Calculated properties

Task: estimate the PBEsol result for CaZrSn2O7 in No. 5 (constrained to the CaZrTi2O7 lattice).
Answer: lowest zone-center optical phonon frequency (negative if imaginary) -67.44 cm-1, one-third of the trace of the high-frequency dielectric tensor 3.943 and static refractive index n(0) averaged over directions 1.986

Q: What does MACE-MPA-0 (machine-learned potential) give for BaCaZn2Ge2 in No. 164?
A: The lowest zone-center optical phonon frequency (negative if imaginary) is 50.99 cm-1.

Q: What does PBEsol give for Lu2Ni2Ga in No. 71?
A: The lowest zone-center optical phonon frequency (negative if imaginary) is 109.3 cm-1.

Task: estimate the LDA result for MgZn2S2Se in I-4m2.
Answer: lowest zone-center optical phonon frequency (negative if imaginary) 62.14 cm-1

Q: What does r2SCAN give for gallium nitride?
A: The lowest zone-center optical phonon frequency (negative if imaginary) is 136.7 cm-1, the isotropic average of the lattice thermal conductivity tensor at 300 K is 246.8 W m-1 K-1, the κL (⊥ c, 300 K) is 247.2 W m-1 K-1, the c-axis phonon thermal conductivity κph at T = 300 K is 246.1 W m-1 K-1 and the average lattice thermal conductivity of the isotopically pure crystal at 300 K is 344.3 W m-1 K-1.
Experimentally, it has a thermal conductivity of 210 W/(m K) (hexagonal), a thermal conductivity of 2 W/(cm K), or 200 W/(m K) (single crystal, 1e+18 carriers per cm³, in the basal plane, 298 K, n-type, laser flash) and a thermal conductivity of 200 W/(m K) (along c).

Task: estimate the r²SCAN+rVV10 result for BiScSeTe2 in No. 166.
Answer: lowest zone-center optical phonon frequency (negative if imaginary) 15.00 cm-1

Task: estimate the HSE06 result for Sr2IrO3 in Immm (on the lattice of Ba2IrO3).
Answer: lowest zone-center optical phonon frequency (negative if imaginary) 20.51 cm-1

Task: estimate the PBEsol result for powellite (calcium molybdate) (+2% isotropic strain within the (110) plane).
Answer: lowest zone-center optical phonon frequency (negative if imaginary) 100.6 cm-1, one-third of the trace of the high-frequency dielectric tensor 4.000 and static refractive index n(0) averaged over directions 2.000
When unstrained CaMoO4 (powellite, tetragonal, I41/a) is measured, the refractive index is 1.974 (at 589 nm).